amorphous SiO2 with 4.1 OH/nm², band of the antisymmetric C-H stretch of CH3 bonded to C (2 modes per cell) at the reacting site before the step O-H* + O-Si(nPr)Cl2* → (O)2Si(nPr)Cl* + HCl (earlier: Si(nPr)Cl3 binds at O-H and loses Cl as HCl), A_cell = 1.5 nm² | r2SCAN+rVV10 (remark: such values missed their lab check in r2SCAN+rVV10; one small patch, and a learned potential made the glass) | harmonic wavenumber (intensity-weighted mean) 3098 cm-1 | anharmonic wavenumber (Morse estimate) 2972 cm-1 | harmonic wavenumber with D in place of H 2294 cm-1